Calculated properties

| formula | space group | system | method | remark | result |
|---|---|---|---|---|---|
| ordered HgSe$_{0.6}$Te$_{0.4}$ | Imm2 | (100) surface plane, slab thickness = 8.9 Å | HSEsol | doubtful: it includes the strain energy of another functional's geometry | surface energy 0.18 J/m2 |
| Ni4Cu3Al7 | Amm2 | - | DFT (PBEsol) | - | density of states within about 0.4 eV of the Fermi level 0.274 states/eV per atom |
| MgAg2Zn | P4/mmm | - | DFT-LDA | - | density of states within about 0.4 eV of the Fermi level 0.247 states/eV per atom |
| Cs3K3Te2SSe3 | R3 | - | SevenNet-0 (machine-learned potential) | - | volume 42.9 Å³/atom |
| CrTiZrN3 | I4mm | B substituting for N (next to 4 Cr, 1 Ti and 1 Zr), 1 in 15 | DFT (PBEsol) | - | substitution energy 1.74 eV |
| intermetallic Mg$_3$RhZn$_8$ | Cm | neutral Zn vacancy (V$_{Zn}$) (site 1 of 4), 36-atom cell, μ$_i$ = μ$_i$(pure element) | PET-MAD-S 1.6 (machine-learned potential) | - | defect formation energy 0.48 eV |
| CsSnFBr$_2$ | P2$_1$/m | (010) surface plane, slab thickness = 13.1 Å | HISS+SOC | doubtful: the cells may differ in a second way, such as a distortion that only some of them made, so their differences needn't come from the stated change | calculated band gap 4.15 eV |
| Ti$_6$AlInO$_2$ (titanium aluminum indium oxide) | Amm2 | - | SevenNet-0 (machine-learned potential) | - | bulk modulus 123 GPa |
| ordered Mg$_{0.2}$Cd$_{0.8}$O | - | (001)-oriented film, film thickness ~9 Å | DFT-LDA | - | ionization energy 5.29 eV |
| Ba$_3$Nb$_4$O$_{12}$ (barium niobium oxide) | Im$\bar{3}$m | - | hybrid DFT (HSE06) | doubtful: the k-mesh, or the interpolation on it, may be too coarse | density of states within about 0.4 eV of the Fermi level 0.153 states/eV per atom |
| Rh$_4$BiP$_3$S$_4$ | R3 | - | DFT (PBEsol) | - | volume 15.9 Å³/atom |
| Ge$_8$Si$_5$C$_3$ | Cm | - | DFT (r2SCAN) | - | density of states within about 0.4 eV of the Fermi level 0.096 states/eV per atom |